First-principles data

rhombohedral lithium iron(III) phosphate; r2SCAN+U; vibrational free energy (50 K): 90 meV/atom; vibrational free energy (100 K): 89 meV/atom; vibrational free energy (200 K): 82 meV/atom; vibrational free energy (298 K): 70 meV/atom; vibrational free energy (600 K): 0.0 meV/atom; vibrational free energy (1000 K): -145 meV/atom
SrMg3(P2O7)2 (P21/c); DFT-r2SCAN; vibrational free energy (50 K): 94 meV/atom; vibrational free energy (100 K): 93 meV/atom; vibrational free energy (200 K): 86 meV/atom; vibrational free energy (298 K): 74 meV/atom; vibrational free energy (600 K): 5 meV/atom; vibrational free energy (1000 K): -138 meV/atom
MgSn₂O₅ (Cmcm); DFT-r2SCAN; vibrational free energy (50 K): 70 meV/atom; vibrational free energy (100 K): 69 meV/atom; vibrational free energy (200 K): 61 meV/atom; vibrational free energy (298 K): 46 meV/atom; vibrational free energy (600 K): -36 meV/atom; vibrational free energy (1000 K): -199 meV/atom
LuBi2O4I (P4/mmm); DFT-r2SCAN; vibrational free energy (50 K): 45 meV/atom; vibrational free energy (100 K): 41 meV/atom; vibrational free energy (200 K): 24 meV/atom; vibrational free energy (298 K): -3 meV/atom; vibrational free energy (600 K): -123 meV/atom; vibrational free energy (1000 K): -341 meV/atom
beta-zirconium oxide phosphate; DFT-r2SCAN; vibrational free energy (50 K): 90 meV/atom; vibrational free energy (100 K): 88 meV/atom; vibrational free energy (200 K): 81 meV/atom; vibrational free energy (298 K): 67 meV/atom; vibrational free energy (600 K): -6 meV/atom; vibrational free energy (1000 K): -155 meV/atom
CsAlBP2O8(OH) (P21/c); DFT-r2SCAN; vibrational free energy (50 K): 115 meV/atom; vibrational free energy (100 K): 114 meV/atom; vibrational free energy (200 K): 107 meV/atom; vibrational free energy (298 K): 94 meV/atom; vibrational free energy (600 K): 28 meV/atom; vibrational free energy (1000 K): -108 meV/atom
Nd₂O₂(O₂) (C2/m); DFT-r2SCAN; vibrational free energy (50 K): 58 meV/atom; vibrational free energy (100 K): 56 meV/atom; vibrational free energy (200 K): 46 meV/atom; vibrational free energy (298 K): 27 meV/atom; vibrational free energy (600 K): -68 meV/atom; vibrational free energy (1000 K): -251 meV/atom
cobalt metasilicate orthopyroxene; r2SCAN+U; vibrational free energy (50 K): 86 meV/atom; vibrational free energy (100 K): 85 meV/atom; vibrational free energy (200 K): 79 meV/atom; vibrational free energy (298 K): 66 meV/atom; vibrational free energy (600 K): -6 meV/atom; vibrational free energy (1000 K): -154 meV/atom
CaNbSbO₆ (P-31c); DFT-r2SCAN; vibrational free energy (50 K): 69 meV/atom; vibrational free energy (100 K): 68 meV/atom; vibrational free energy (200 K): 59 meV/atom; vibrational free energy (298 K): 43 meV/atom; vibrational free energy (600 K): -41 meV/atom; vibrational free energy (1000 K): -208 meV/atom
Cs₆OCl₄ (R-3c); r2SCAN+rVV10; vibrational free energy (50 K): 15 meV/atom; vibrational free energy (100 K): 5 meV/atom; vibrational free energy (200 K): -29 meV/atom; vibrational free energy (298 K): -75 meV/atom; vibrational free energy (600 K): -261 meV/atom; vibrational free energy (1000 K): -568 meV/atom
Sr2PdF6 (Cmce); DFT-r2SCAN; vibrational free energy (50 K): 43 meV/atom; vibrational free energy (100 K): 41 meV/atom; vibrational free energy (200 K): 27 meV/atom; vibrational free energy (298 K): 3 meV/atom; vibrational free energy (600 K): -111 meV/atom; vibrational free energy (1000 K): -320 meV/atom
Ho₂NiB₄O₁₀ (P2₁/c); r2SCAN+U; vibrational free energy (50 K): 103 meV/atom; vibrational free energy (100 K): 102 meV/atom; vibrational free energy (200 K): 98 meV/atom; vibrational free energy (298 K): 88 meV/atom; vibrational free energy (600 K): 29 meV/atom; vibrational free energy (1000 K): -99 meV/atom
calcite-type vanadium borate; r2SCAN+U; vibrational free energy (50 K): 104 meV/atom; vibrational free energy (100 K): 103 meV/atom; vibrational free energy (200 K): 99 meV/atom; vibrational free energy (298 K): 90 meV/atom; vibrational free energy (600 K): 31 meV/atom; vibrational free energy (1000 K): -96 meV/atom
Sr2PtH6 (Cmce); DFT-r2SCAN; vibrational free energy (50 K): 130 meV/atom; vibrational free energy (100 K): 127 meV/atom; vibrational free energy (200 K): 117 meV/atom; vibrational free energy (298 K): 102 meV/atom; vibrational free energy (600 K): 30 meV/atom; vibrational free energy (1000 K): -110 meV/atom
SrSm2Al2O7 (I4/mmm); DFT-r2SCAN; vibrational free energy (50 K): 68 meV/atom; vibrational free energy (100 K): 66 meV/atom; vibrational free energy (200 K): 58 meV/atom; vibrational free energy (298 K): 42 meV/atom; vibrational free energy (600 K): -43 meV/atom; vibrational free energy (1000 K): -210 meV/atom
Fe₈Co (I4/mmm); DFT-r2SCAN; vibrational free energy (50 K): 41 meV/atom; vibrational free energy (100 K): 40 meV/atom; vibrational free energy (200 K): 28 meV/atom; vibrational free energy (298 K): 6 meV/atom; vibrational free energy (600 K): -103 meV/atom; vibrational free energy (1000 K): -305 meV/atom
cesium hexafluorohafnate (Cs₂HfF₆) (P-3m1); DFT-r2SCAN; vibrational free energy (50 K): 37 meV/atom; vibrational free energy (100 K): 31 meV/atom; vibrational free energy (200 K): 8 meV/atom; vibrational free energy (298 K): -24 meV/atom; vibrational free energy (600 K): -165 meV/atom; vibrational free energy (1000 K): -409 meV/atom
CaTi₅O₁₁ (Pnma); DFT-r2SCAN; vibrational free energy (50 K): 71 meV/atom; vibrational free energy (100 K): 70 meV/atom; vibrational free energy (200 K): 63 meV/atom; vibrational free energy (298 K): 49 meV/atom; vibrational free energy (600 K): -31 meV/atom; vibrational free energy (1000 K): -190 meV/atom
SmOBr (P4/nmm); r2SCAN+rVV10; vibrational free energy (50 K): 42 meV/atom; vibrational free energy (100 K): 38 meV/atom; vibrational free energy (200 K): 20 meV/atom; vibrational free energy (298 K): -8 meV/atom; vibrational free energy (600 K): -133 meV/atom; vibrational free energy (1000 K): -357 meV/atom
Ba₃Ti₂O₇ (Fmm2); DFT-r2SCAN; vibrational free energy (50 K): 55 meV/atom; vibrational free energy (100 K): 53 meV/atom; vibrational free energy (200 K): 41 meV/atom; vibrational free energy (298 K): 22 meV/atom; vibrational free energy (600 K): -78 meV/atom; vibrational free energy (1000 K): -266 meV/atom
lead dioxide (PbO₂) (Pnma); DFT-r2SCAN; vibrational free energy (50 K): 56 meV/atom; vibrational free energy (100 K): 53 meV/atom; vibrational free energy (200 K): 41 meV/atom; vibrational free energy (298 K): 21 meV/atom; vibrational free energy (600 K): -79 meV/atom; vibrational free energy (1000 K): -268 meV/atom
Ca2P2Se6 (P21/c); DFT-r2SCAN; vibrational free energy (50 K): 33 meV/atom; vibrational free energy (100 K): 29 meV/atom; vibrational free energy (200 K): 7 meV/atom; vibrational free energy (298 K): -24 meV/atom; vibrational free energy (600 K): -163 meV/atom; vibrational free energy (1000 K): -405 meV/atom
RbEu₂F₈ (C2/m); DFT-r2SCAN; vibrational free energy (50 K): 40 meV/atom; vibrational free energy (100 K): 37 meV/atom; vibrational free energy (200 K): 21 meV/atom; vibrational free energy (298 K): -4 meV/atom; vibrational free energy (600 K): -123 meV/atom; vibrational free energy (1000 K): -340 meV/atom
tantalum oxytrifluoride (TaOF₃) (Cmcm); r2SCAN+rVV10; vibrational free energy (50 K): 60 meV/atom; vibrational free energy (100 K): 57 meV/atom; vibrational free energy (200 K): 45 meV/atom; vibrational free energy (298 K): 25 meV/atom; vibrational free energy (600 K): -75 meV/atom; vibrational free energy (1000 K): -263 meV/atom
Ba(AsF₆)F (P-1); DFT-r2SCAN; vibrational free energy (50 K): 57 meV/atom; vibrational free energy (100 K): 53 meV/atom; vibrational free energy (200 K): 39 meV/atom; vibrational free energy (298 K): 16 meV/atom; vibrational free energy (600 K): -90 meV/atom; vibrational free energy (1000 K): -288 meV/atom
CaAuAl (Pnma); DFT-r2SCAN; vibrational free energy (50 K): 29 meV/atom; vibrational free energy (100 K): 24 meV/atom; vibrational free energy (200 K): 3 meV/atom; vibrational free energy (298 K): -29 meV/atom; vibrational free energy (600 K): -171 meV/atom; vibrational free energy (1000 K): -418 meV/atom
BaSrAs2 (P-62m); r2SCAN+rVV10; vibrational free energy (50 K): 20 meV/atom; vibrational free energy (100 K): 14 meV/atom; vibrational free energy (200 K): -12 meV/atom; vibrational free energy (298 K): -51 meV/atom; vibrational free energy (600 K): -212 meV/atom; vibrational free energy (1000 K): -486 meV/atom
Mg₇FeSi₄O₁₆ (P-1); r2SCAN+U; vibrational free energy (50 K): 86 meV/atom; vibrational free energy (100 K): 85 meV/atom; vibrational free energy (200 K): 80 meV/atom; vibrational free energy (298 K): 69 meV/atom; vibrational free energy (600 K): 2 meV/atom; vibrational free energy (1000 K): -139 meV/atom
Pd(AsF₆)₂ (P-1); r2SCAN+rVV10; vibrational free energy (50 K): 63 meV/atom; vibrational free energy (100 K): 61 meV/atom; vibrational free energy (200 K): 50 meV/atom; vibrational free energy (298 K): 30 meV/atom; vibrational free energy (600 K): -64 meV/atom; vibrational free energy (1000 K): -246 meV/atom
LiBa₄Sb₃O₁₂ (Im-3m); DFT-r2SCAN; vibrational free energy (50 K): 56 meV/atom; vibrational free energy (100 K): 53 meV/atom; vibrational free energy (200 K): 41 meV/atom; vibrational free energy (298 K): 21 meV/atom; vibrational free energy (600 K): -81 meV/atom; vibrational free energy (1000 K): -272 meV/atom
YCuS₂ (Pnma); DFT-r2SCAN; vibrational free energy (50 K): 33 meV/atom; vibrational free energy (100 K): 29 meV/atom; vibrational free energy (200 K): 11 meV/atom; vibrational free energy (298 K): -18 meV/atom; vibrational free energy (600 K): -150 meV/atom; vibrational free energy (1000 K): -384 meV/atom
CuMnO₃ (P-1); r2SCAN+U; vibrational free energy (50 K): 72 meV/atom; vibrational free energy (100 K): 71 meV/atom; vibrational free energy (200 K): 65 meV/atom; vibrational free energy (298 K): 51 meV/atom; vibrational free energy (600 K): -24 meV/atom; vibrational free energy (1000 K): -180 meV/atom